{"compound": "Ca2ZnSn", "space_group": "Amm2", "system": "(010) surface, 8.7 Å film", "method": "PBE", "surface energy [J/m²]": 0.68}
{"compound": "face-centered cubic Au (111) surface", "system": "21.6 Å film", "method": "EAM (force field)", "surface energy [J/m²]": 0.79, "experimental value": "Au (fcc, Fm-3m): mean surface energy 1.4 J/m²"}
{"compound": "ordered Hf0.5Zr0.5C (11-20) surface", "space_group": "P-6m2, No. 187", "system": "6.7 Å film", "method": "MACE-MPA-0 (machine-learned potential)", "surface energy [J/m²]": 2.64}
{"compound": "layered LiCoO2", "space_group": "R-3m", "system": "(11-20) surface, 7.0 Å film", "method": "PBEsol", "surface energy [J/m²]": 2.37}